Calculated properties

- clean Ru(0001), reaction HfCl4 → HfCl3* + Cl* at a full inhibitor layer of 1-hexene (bound by BuCHCH2 → C6H11* + ½ H2; 4.4 per nm²), 1.57 nm² cell, gas at 10 Pa: transition-state theory on rev-vdW-DF2//r²SCAN+rVV10 (remark: not checked against measurements; from a constrained structure, not a true saddle; the inhibitors move aside, over an unknown barrier; the product can fall back, so it assumes a further step that takes 1 s; the top may be a constrained point on the way into the layer; with estimated vibrations) log10(r_net / s⁻¹) per site at 150 °C, competing reactions neglected -12.3, log10(r_net / s⁻¹) per site at 250 °C, competing reactions neglected -11.9, log10(r_net / s⁻¹) per site at 350 °C, competing reactions neglected -12.1
- amorphous HfO2 with 6.7 OH per nm², reaction Hf(NMe2)4 → HfC8H24N4(H)* (in which the surface's O-H bond parts, with what it took from the surface in brackets; Hf(NMe2)4 = tetrakis(dimethylamido)hafnium) at a full inhibitor layer of dichlorodimethylsilane (bound by SiMe2Cl2 + H* → SiC2H6Cl* + HCl; 3.3 per nm²), 1.19 nm² cell, gas at 10 Pa: transition-state theory on optB88-vdW//r²SCAN+rVV10 (remark: not checked against measurements; one patch of a glass that a learned potential made; the product can fall back, so it assumes a further step that takes 1 s; with estimated vibrations) log10(r_net / s⁻¹) per site at 150 °C, competing reactions neglected -14.4, log10(r_net / s⁻¹) per site at 250 °C, competing reactions neglected -15.7, log10(r_net / s⁻¹) per site at 350 °C, competing reactions neglected -16.5